Simulation summary

second intermediate in the aqueous cleavage of the Si-N bond of Si(OH)2F-NHSiH3 (a cluster model of silicon nitride) by HF2⁻ with NH4⁺, 3 further explicit waters, etchant at 1 mol/L, its parts already together, associative path; at this point: adduct by B3LYP-D4/C-PCM → length of the Si–N bond to the leaving group 1.971 Å
first intermediate of Si-N bond cleavage by OH⁻ in the silicon nitride cluster model Si(NH$_{2}$)$_{3}$-NH$_{2}$ in aqueous solution, 6 further explicit waters, etchant at 1 mol/L, associative path; at this point: adduct by B3LYP-D4/C-PCM → length of the Si–N bond to the leaving group 1.856 Å, interatomic distance between Si and O in the new bond 1.858 Å, bond angle between the newly attached and departing groups 179 °
first-formed intermediate en route to Si-N bond rupture when HF attacks Si(NH$_{2}$)$_{2}$(OH)-NHSiH$_{3}$ (a cluster representing silicon nitride) in water, 2 further explicit waters, etchant at 1 mol/L, associative path; at this point: adduct by B3LYP-D4/C-PCM → length of the Si–N bond to the leaving group 1.735 Å
intermediate of the gas-phase reaction Mo(N(CH3)2)4 + cyclo[NHSiH2NHSiH2] → Mo(NHSiH2NHSiH2N(CH3)2)(N(CH3)2)3, singlet, whose only reacting bonds are the old Mo-N and the old Si-N and the new Si-N, off the path; second reactant: a molecular model of a silazane ring of two Si; surface modeled: silicon nitride by ωB97X-D3(BJ) → separation of the silicon and nitrogen atoms between which the reaction forms a bond 1.80 Å, Mayer bond order for the silicon–nitrogen bond established in the course of the reaction 0.88
the first transition state in the aqueous cleavage of the Si-N bond of Si(NH2)(OH)2-NH2 (a cluster model of silicon nitride) by water (helped by NH3), 3 further explicit waters, etchant at 1 mol/L, associative path; at this point: Si-O forms and H transfer by B3LYP-D4/C-PCM → length of the Si–N bond to the leaving group 1.913 Å, imaginary frequency (absolute value) 156 cm⁻¹, forming Si–O bond distance 2.326 Å, attack angle relative to the bond to the leaving group 172 °
the fifth intermediate in the aqueous cleavage of the Si-N bond of Si(NH2)2(OH)-N(SiH3)2 (a cluster model of silicon nitride) by HF with HCl, 3 further explicit waters, etchant at 1 mol/L, its parts already together, associative path; at this point: adduct by B3LYP-D4/C-PCM → length of the Si–N bond to the leaving group 2.002 Å, interatomic distance between Si and F in the new bond 1.710 Å, bond angle between the newly attached and departing groups 88 °
the transition state of the gas-phase ligand exchange Sc(Me-amd)Cp2 + SiH2Cl2 → ScCp2Cl + SiH2ClN(C(CH3)(NCH3))(CH3), singlet path, step 2 of 2; Me-amd: N,N'-dimethylacetamidinate by ωB97X-D3(BJ) → separation of the silicon and nitrogen atoms between which the reaction forms a bond 1.84 Å, Mayer bond order for the silicon–nitrogen bond established in the course of the reaction 0.80
TS2 of aqueous HF/H$_{3}$PO$_{4}$ etching of the Si-N bond in Si(OH)$_{2}$F-NHSiH$_{3}$, a silicon nitride cluster, 3 further explicit waters, etchant at 1 mol/L, its parts already together, associative path; at this point: Si-F forms and H transfer by B3LYP-D4/C-PCM → length of the Si–N bond to the leaving group 1.880 Å, imaginary frequency (absolute value) 118 cm⁻¹, forming Si–F bond distance 2.431 Å, attack angle relative to the bond to the leaving group 180 °
first transition state for Si–N bond cleavage in SiF$_{3}$-NHSi(CH$_{3}$)$_{3}$ (SiCN cluster model) by HF in water, 3 further explicit waters, etchant at 1 mol/L, associative path; at this point: Si-F forms and 2 H transfers by B3LYP-D4/C-PCM → length of the Si–N bond to the leaving group 1.685 Å, imaginary frequency (absolute value) 242 cm⁻¹, forming Si–F bond distance 2.288 Å, attack angle relative to the bond to the leaving group 82 °
the second intermediate in the aqueous cleavage of the Si-N bond of Si(NHSiH3)(OH)2-NHSiH3 (a cluster model of silicon nitride) by OH⁻ with N(CH3)4⁺, 3 further explicit waters, etchant at 1 mol/L, its parts already together, associative path; at this point: adduct by B3LYP-D4/C-PCM → length of the Si–N bond to the leaving group 2.151 Å
intermediate 2 of the SiF$_{3}$-NHSi(CH$_{3}$)$_{3}$ + OH⁻ reaction in water (Si–N scission, cluster model of SiCN), 3 further explicit waters, etchant at 1 mol/L, associative path; at this point: adduct by B3LYP-D4/C-PCM → length of the Si–N bond to the leaving group 1.941 Å, interatomic distance between Si and O in the new bond 1.627 Å, bond angle between the newly attached and departing groups 95 °
reaction of SiH2I2 with (CH3)2NNH2 to form SiHI2NHN(CH3)2 and H2 in the gas phase by ωB97X-D3(BJ) → Si-N distance (new bond, first product) 1.70 Å, first-product Mayer bond order for the newly created Si–N bond 1.28, Hirshfeld atomic charge of silicon in product 1 0.29 e, length of the hydrogen–hydrogen bond formed in the second reaction product 0.76 Å, H–H Mayer bond order (newly formed bond, second product) 1.00
third intermediate in the aqueous cleavage of the Si-N bond of Si(SiH3)2(NH2)-NHSiH3 (a cluster model of silicon-rich nitride) by OH⁻, 3 further explicit waters, etchant at 1 mol/L, associative path; at this point: adduct by B3LYP-D4/C-PCM → length of the Si–N bond to the leaving group 1.849 Å
second transition state in the aqueous cleavage of the Si-N bond of SiCl(OH)2-NHSiH3 (a cluster model of nitride with leftover Cl) by HO2⁻ (keeping its O-O bond), 3 further explicit waters, etchant at 1 mol/L, associative path; at this point: H transfer by B3LYP-D4/C-PCM → length of the Si–N bond to the leaving group 1.816 Å, imaginary frequency (absolute value) 510 cm⁻¹
product complex (PC) for SiH$_{3}$N(CH$_{3}$)$_{2}$ + CH$_{3}$C(O)OH → SiH$_{3}$OC(CH$_{3}$)(O) + HN(CH$_{3}$)$_{2}$ (protolysis, gas phase), spin-zero state by ωB97X-D3(BJ) → scissile Si–N bond distance 2.23 Å, Mayer bond order of the Si–N bond broken in the reaction 0.34, scissile H–O bond distance 4.54 Å, Mayer bond order of the H–O bond broken in the reaction 0.00, separation of the silicon and oxygen atoms between which the reaction forms a bond 1.75 Å, Mayer bond order for the silicon–oxygen bond established in the course of the reaction 0.88
third intermediate (INT3) in the aqueous cleavage of the Si-N bond of SiF$_{3}$-N(CH$_{3}$)$_{2}$, a cluster model of SiCN, by the OH⁻ anion, 3 further explicit waters, etchant at 1 mol/L, associative path; at this point: adduct by B3LYP-D4/C-PCM → length of the Si–N bond to the leaving group 2.056 Å, interatomic distance between Si and O in the new bond 1.590 Å, bond angle between the newly attached and departing groups 92 °
the fifth transition state in the aqueous cleavage of the Si-N bond of Si(NH2)(OH)2-NHSiH3 (a cluster model of silicon nitride) by water (helped by NH3), 3 further explicit waters, etchant at 1 mol/L, associative path; at this point: Si-N breaks by B3LYP-D4/C-PCM → length of the Si–N bond to the leaving group 2.346 Å, imaginary frequency (absolute value) 145 cm⁻¹
TS3 for Si-N bond rupture by H2O with NH$_{3}$ assistance in Si(CH$_{3}$)(NH$_{2}$)$_{2}$-NHSiH$_{3}$, a cluster representing SiCN, in water, 3 further explicit waters, etchant at 1 mol/L, associative path; at this point: H transfer by B3LYP-D4/C-PCM → length of the Si–N bond to the leaving group 1.921 Å, imaginary frequency (absolute value) 943 cm⁻¹
second transition state in the aqueous cleavage of the Si-N bond of Si(NHSiH3)2F-NHSiH3 (a cluster model of silicon nitride) by water (helped by acetic acid), 3 further explicit waters, etchant at 1 mol/L, associative path; at this point: H transfer by B3LYP-D4/C-PCM → length of the Si–N bond to the leaving group 1.803 Å, imaginary frequency (absolute value) 846 cm⁻¹
the third transition state in the aqueous cleavage of the Si-N bond of SiF3-N(SiH3)2 (a cluster model of silicon nitride) by OH⁻, 4 further explicit waters, etchant at 1 mol/L, associative path; at this point: Si-N breaks and 2 H transfers by B3LYP-D4/C-PCM → length of the Si–N bond to the leaving group 1.959 Å, imaginary frequency (absolute value) 776 cm⁻¹
the first transition state in the aqueous cleavage of the Si-N bond of Si(OSiH3)3-NHSiH3 (a cluster model of silicon oxynitride) by H2F3⁻, 3 further explicit waters, etchant at 1 mol/L, associative path; at this point: Si-F forms and 2 H transfers by B3LYP-D4/C-PCM → length of the Si–N bond to the leaving group 1.700 Å, imaginary frequency (absolute value) 113 cm⁻¹, forming Si–F bond distance 2.339 Å, attack angle relative to the bond to the leaving group 81 °
sixth transition state in the aqueous cleavage of the Si-N bond of SiF2-NH in the ring SiF2NH(SiH2NH) (a cluster model of silicon nitride) by water (helped by H3PO4), 3 further explicit waters, etchant at 1 mol/L, associative path; at this point: Si-N breaks by B3LYP-D4/C-PCM → length of the Si–N bond to the leaving group 2.436 Å, imaginary frequency (absolute value) 136 cm⁻¹
the transition state of the gas-phase ligand exchange Hf(N(CH3)2)3Cp + SiH2Cl2 → Hf(N(CH3)2)2CpCl + SiH2ClN(CH3)2, singlet path by ωB97X-D3(BJ) → forming Si–N bond length 1.77 Å, Mayer bond order of the forming Si-N bond 0.95
first transition state in the aqueous cleavage of the Si-N bond of Si(NHSiH3)(NH2)2-NH2 (a cluster model of silicon nitride) by HO2⁻ (keeping its O-O bond), 3 further explicit waters, etchant at 1 mol/L, associative path; at this point: Si-O forms by B3LYP-D4/C-PCM → length of the Si–N bond to the leaving group 1.748 Å, imaginary frequency (absolute value) 129 cm⁻¹, forming Si–O bond distance 2.420 Å, attack angle relative to the bond to the leaving group 78 °
the first transition state in the aqueous cleavage of the Si-N bond of SiF2-NH in the ring SiF2NH(SiH2NH) (a cluster model of silicon nitride) by HF2⁻, 3 further explicit waters, etchant at 1 mol/L, associative path; at this point: Si-F forms by B3LYP-D4/C-PCM → length of the Si–N bond to the leaving group 1.719 Å, imaginary frequency (absolute value) 47 cm⁻¹, forming Si–F bond distance 2.558 Å, attack angle relative to the bond to the leaving group 167 °
sixth transition state in the aqueous cleavage of the Si-N bond of Si(NH2)3-NH2 (a cluster model of silicon nitride) by H3PO4, 4 further explicit waters, etchant at 1 mol/L, associative path; at this point: Si-N breaks by B3LYP-D4/C-PCM → length of the Si–N bond to the leaving group 3.137 Å, imaginary frequency (absolute value) 98 cm⁻¹
fifth transition state in the aqueous cleavage of the Si-N bond of Si(NH2)F2-NHSiH3 (a cluster model of silicon nitride) by HF with H3PO4, 3 further explicit waters, etchant at 1 mol/L, its parts already together, associative path; at this point: Si-O forms by B3LYP-D4/C-PCM → length of the Si–N bond to the leaving group 1.878 Å, imaginary frequency (absolute value) 59 cm⁻¹, forming Si–O bond distance 2.976 Å, attack angle relative to the bond to the leaving group 100 °
SiF$_{3}$-NHBH$_{2}$ + H2O (aq), TS3 of Si-N cleavage, SiBN cluster model, 3 further explicit waters, in pure water, associative path; at this point: Si-N breaks by B3LYP-D4/C-PCM → length of the Si–N bond to the leaving group 2.225 Å, imaginary frequency (absolute value) 148 cm⁻¹
intermediate along the aqueous pathway breaking the Si–N bond of the Si3N4 model cluster Si(NH$_{2}$)$_{3}$-NH$_{2}$ with anionic HF$_{2}$⁻, 6 further explicit waters, etchant at 1 mol/L, associative path; at this point: adduct by B3LYP-D4/C-PCM → length of the Si–N bond to the leaving group 2.013 Å, interatomic distance between Si and F in the new bond 1.724 Å, bond angle between the newly attached and departing groups 179 °
second intermediate in the aqueous cleavage of the Si-N bond of Si(NH2)(OH)2-NHSiH3 (a cluster model of silicon nitride) by HF with H3PO4, 3 further explicit waters, etchant at 1 mol/L, its parts already together, associative path; at this point: adduct by B3LYP-D4/C-PCM → length of the Si–N bond to the leaving group 1.963 Å
fourth transition state in the aqueous cleavage of the Si-N bond of Si(NH2)2-NH in the ring Si(NH2)2NH(SiH2NH) (a cluster model of silicon nitride) by water (helped by H3PO4), 3 further explicit waters, etchant at 1 mol/L, associative path; at this point: H transfer by B3LYP-D4/C-PCM → length of the Si–N bond to the leaving group 1.730 Å, imaginary frequency (absolute value) 743 cm⁻¹
second intermediate in the aqueous cleavage of the Si-N bond of Si(OSi(OH)3)(OH)2-NHSiH3 (a cluster model of nitride with silica on it) by water (helped by NH3), 3 further explicit waters, etchant at 1 mol/L, associative path; at this point: adduct by B3LYP-D4/C-PCM → length of the Si–N bond to the leaving group 2.080 Å